{"formula": "reaction Ir(acac)(CO)2* + O* → Ir(CO)2* + CH3C(O)2CHC(CH3)O* on Ir(111)", "case": "acac: acetylacetonate", "xc": "harmonic transition-state theory on optB88-vdW//rev-vdW-DF2", "remark": "the same calculation in rev-vdW-DF2 missed its lab check on barriers; the path may rise further; only an estimate, as no saddle converged", "log10 of the forward rate constant in s⁻¹ (200 °C, per site at unit coverages)": -7.3, "log10 of the forward rate constant in s⁻¹ (300 °C, per site at unit coverages)": -3.7, "log10 of the forward rate constant in s⁻¹ (400 °C, per site at unit coverages)": -1.2, "log10 of the backward rate constant in s⁻¹ (300 °C, per site at unit coverages)": 1.8}
{"formula": "amorphous SiO2 with 4.1 OH per nm²", "case": "reaction [C5H13O2Si]* + Mo(cht)(CO)3 → [C5H13O2Si]Mo(cht)(CO)2* + CO (Mo(cht)(CO)3 = tricarbonyl(cycloheptatriene)molybdenum) at a full inhibitor layer of trimethoxy(propyl)silane (bound by Si(nPr)(OMe)3 + H* → SiC5H13O2* + CH4O; 2.8 per nm²), 1.45 nm² cell, gas at 10 Pa", "xc": "transition-state theory on rev-vdW-DF2//r2SCAN+rVV10", "remark": "not checked against measurements; an unconfirmed saddle; one patch of a glass that a learned potential made; the slab has a lower form; with estimated vibrations", "Arrhenius activation energy of the reaction from the adsorbed state (250 °C) [eV]": 1.91, "log10 of the rate constant of the reaction from the adsorbed state in s⁻¹ (250 °C)": -5.8, "log10 of the reverse rate constant in s⁻¹ (250 °C)": 11.8, "log10 of the reaction probability per collision (250 °C)": -19.5}
{"formula": "hydroxylated monoclinic ZrO2(-111), with 4.5 bridging OH per nm²", "case": "H2 adsorbed on a full inhibitor layer of bis(dimethylamino)dimethylsilane (bound by SiMe2(NMe2)2 + H* → SiC4H12N* + C2H7N; 2.3 per nm²), 1.33 nm² cell, gas at 10 Pa", "xc": "transition-state theory on HSE06-D3(BJ)//r2SCAN+rVV10", "remark": "r2SCAN+rVV10 missed its lab check on layers' densities and losses", "log10 of the equilibrium fractional coverage by the intact molecule, ignoring reactions (250 °C)": -8.9}
{"formula": "hydrolytic splitting of the B(OH)2-OSi(OH)3 cluster (borosilicate glass model) at its B-O linkage by H3O⁺ in acidic aqueous solution", "case": "with 3 extra explicit water molecules and 1 M etchant, via an associative route", "xc": "ωB97M-V/C-PCM//B3LYP-D4", "remark": "this method missed its lab check; probably too high, as the hydronium must stay beside the bond", "Gibbs energy barrier at 25 °C (largest rise from the reactants or any minimum reached first) [kJ/mol]": 77.6, "log10 of the Eyring rate per bond in s⁻¹ (25 °C, 1 mol/L of etchant)": -0.8}
{"formula": "Al", "sg": "Fm-3m", "xc": "TASK", "remark": "not checked against measurements", "product ρλ of resistivity and mean free path (constant mean free path) [×10⁻¹⁶ Ω m²]": 6.06}
{"formula": "gas-phase reaction AlMeCl2(NCMe) → AlMeCl2 + MeCN", "case": "NCMe: acetonitrile", "xc": "a collision-limit estimate on ωB97M-V//PBE0-D3(BJ)", "remark": "not checked against measurements", "log10 of an upper bound on the high-pressure rate constant in s⁻¹ (200 °C)": 6.4, "log10 of an upper bound on the high-pressure rate constant in s⁻¹ (300 °C)": 8.2, "log10 of an upper bound on the high-pressure rate constant in s⁻¹ (400 °C)": 9.5}
{"formula": "the (201)[010] symmetric tilt grain boundary in rutile TiO2", "xc": "r2SCAN", "remark": "not checked against measurements; may depend on the cell's size", "work of separation [J/m²]": 1.21}
{"formula": "clean W(110) vs. amorphous SiO2 with 4.1 OH/nm²", "case": "initial uptake of HfCl4 after the inhibitor N,N-dimethylaniline (100 Pa; a layer with a one-molecule gap in each cell wherever it stays), precursor pressure of 10 Pa", "xc": "transition-state theory on r2SCAN+rVV10 (no better than guessing on published processes)", "remark": "this method missed its lab check on sticking probabilities; first steps on ideal surfaces, not a film's selectivity; one patch of a glass that a learned potential made; the slab has a lower form; this approach missed its lab check on selectivity; uptake on W(110) may be too high", "log10 of the uptake rate on W(110) over that on SiO2 (150 °C)": 0.0, "log10 of the uptake rate on W(110) over that on SiO2 (250 °C)": 0.0, "log10 of the uptake rate on W(110) over that on SiO2 (350 °C)": 0.0}
{"formula": "NiTe", "sg": "R-3m", "case": "crystal structure from r2SCAN", "xc": "LAK + Boltzmann transport with a constant mean free path", "remark": "not checked against measurements; without dispersion, so weakly bound layers or chains may lie too far apart", "transverse orbital magnetoresistance Δρ/ρ (averaged over three axes, with field times mean free path at 100 T nm) [%]": 0.58, "transverse orbital magnetoresistance Δρ/ρ (averaged over three axes, with field times mean free path at 1000 T nm) [%]": 20, "longitudinal orbital magnetoresistance Δρ/ρ (averaged over three axes, with field times mean free path at 100 T nm) [%]": 0.24, "longitudinal orbital magnetoresistance Δρ/ρ (averaged over three axes, with field times mean free path at 1000 T nm) [%]": 8.3}
{"formula": "amorphous Al2O3 with 7.2 OH per nm²", "case": "bis(cyclopentadienyl)dihydridomolybdenum adsorbed on a full inhibitor layer of bis(dimethylamino)dimethylsilane (bound by SiMe2(NMe2)2 + H* → SiC4H12N* + C2H7N; 1.8 per nm²), less one molecule per cell,, 1.11 nm² cell", "xc": "r2SCAN+rVV10", "remark": "one patch of a glass that a learned potential made; the slab has a lower form", "shortest distance from the molecule's Mo to the surface's H [Å]": 2.63, "height of the precursor's Mo above the undisturbed layer's top heavy atom [Å]": -0.2, "net Bader charge of the adsorbed molecule [e]": 0.05}
{"formula": "surface reaction CH3CHCHC_ads → CH3CCHC_ads + H_ads on single-crystal Ru(10-15)", "xc": "RPBE//rev-vdW-DF2", "activation barrier from the adsorbed reactant [eV]": 0.34}
{"formula": "amorphous InGaZnO4 generated with a cooling rate of 3 K/ps", "case": "Ga atom (bonded to 4 O; 2.87 Å from the defect) at an O vacancy holding one H (charge +1; as H on metal; the missing O was bonded to 1 Ga and 2 Zn; nearest metals Ga at 1.5 Å, Zn at 2.0 Å, Zn at 2.6 Å, Ga at 2.9 Å and Ga at 2.9 Å)", "xc": "r2SCAN", "remark": "not checked against measurements; a learned potential made the glass; includes a lasting rearrangement of the glass; without the cell's charged background, about 0.2 eV higher per unit of positive charge; with the core hole its sign may differ", "initial-state Ga 1s binding-energy shift (relative to its element's mean in the defect-free film) [eV]": 0.05, "initial-state Ga 1s binding-energy shift (relative to the same atom without the defect) [eV]": 0.02}
{"formula": "the reactant complex of the gas-phase ligand exchange MoO2F2 + AlH3 → MoH(O)2F + AlH2F", "case": "singlet", "xc": "ωB97X-D3(BJ)", "Al-F distance (bond that the reaction forms) [Å]": 3.78, "Al-F Mayer bond order (bond that the reaction forms)": 0.00}
{"formula": "AA-stacked bilayer WS2 (parallel, AbA AbA)", "case": "εxx = εyy = -1%, atomic planes listed from the bottom, A/B/C for anions and a/b/c for cations", "xc": "LDA", "remark": "not checked against measurements", "energy relative to AbA BcB stacking [meV per unit cell]": 61.00, "interlayer spacing between the facing atomic planes [Å]": 3.673}
{"formula": "wz-Al0.67Sc0.33N:Zn,Ti with 4.17% Zn and 4.17% Ti as percentages of all cation sites", "case": "no applied stress, one SQS realization with cell contents Al28Sc16Ti2Zn2N48", "xc": "r2SCAN+rVV10", "effective coordination number of Al": 4.0, "mean bond length of Al [Å]": 1.906, "effective coordination number of Sc": 4.0, "mean bond length of Sc [Å]": 2.075, "effective coordination number of Ti": 3.9, "mean bond length of Ti [Å]": 1.935}
{"formula": "O vacancy with added H near the amorphous Al2O3/amorphous In3GaZn2O8 interface", "case": "in the amorphous In3GaZn2O8, 0.6 Å away from interface 2", "xc": "r2SCAN", "remark": "one site in one model; a lower structure may be missing; not checked against measurements", "binding energy (positive if bound) relative to a free H atom (Fermi level at the CBM of amorphous In3GaZn2O8) [eV]": 2.93}
{"formula": "polar orthorhombic (Pca21) ZrO2 with La on 6.25% of the cation sites and compensating vacancies on 1.56% of the O sites", "case": "stress-free, one quasi-random Zr30La2O63 cell, uniform polarization reversal with oxygen crossing the cation planes, through Pbcm", "xc": "r2SCAN+rVV10", "volume per cation site (at the transition state) [Å³]": 33.85, "theoretical band gap (at the transition state) [eV]": 3.80}
{"formula": "reaction Sn(NH2)(g) + e⁻ → Sn(g) + NH2⁺(g) + 2e⁻", "xc": "CCSD(T)//ωB97X-D3(BJ)", "remark": "not checked against measurements; an atom's spin-orbit lowering may be too small", "thermochemical threshold energy at 0 K [eV]": 14.14}
{"formula": "electron-induced loss of a singly charged chlorine cation from gas-phase HCOCl leaving neutral HCO and 2 free electrons", "xc": "r2SCAN-D4//ωB97X-D3(BJ)", "remark": "not checked against measurements", "thermochemical threshold energy at 0 K [eV]": 16.60}
{"formula": "TiSi2", "sg": "Fddd", "case": "As on Si's site at the stacking fault on (001), with a shift of 1/4[110], axes b < a < c", "xc": "r2SCAN", "Bader charge of As (on the site nearest the fault plane) [e]": -0.95, "distance from As to its nearest atom (on the site nearest the fault plane) [Å]": 2.556, "Bader charge of As (far from the fault) [e]": -0.95, "distance from As to its nearest atom (far from the fault) [Å]": 2.538, "relaxation volume (far from the fault) [Å³]": 2.0}
{"formula": "gaseous SnH3(NMe2)", "case": "name: (dimethylamido)trihydridotin", "xc": "ωB97M-V without VV10//ωB97X-D3(BJ)", "remark": "not checked against measurements", "mean static electronic polarizability [Å³]": 11.5}
{"formula": "La2O3(0001) (hexagonal phase, clean surface)", "case": "Cl atom (in Cl3Hf; bonded to Hf, and to 2 La of the surface) of the adsorbed product of the step HfCl4 → HfCl3* + Cl*, adsorbed at a surface density of 0.83 × 10¹⁴ per cm²", "xc": "r2SCAN on r2SCAN+rVV10 geometries", "remark": "the product may have lower forms", "Bader charge of Cl (ground state) [e]": -0.75}
{"formula": "surface decomposition of COH* to CO* + H* on the Si termination of TaSi2(10-12)", "xc": "rev-vdW-DF2", "remark": "this method missed its lab check", "activation barrier from the adsorbed reactant [eV]": 0.47}
{"formula": "SiMe3(OMe) adsorbed on bare NiSi(010), in the setting Pnma, whose b is the shortest axis", "case": "molecularly adsorbed at 0.89 per nm²", "xc": "r2SCAN+rVV10", "remark": "the thin slab distorts; the surface is metastable, as it has a lower form", "net Bader charge on the adsorbate [e]": -0.12, "work function change on adsorption [eV]": -1.43}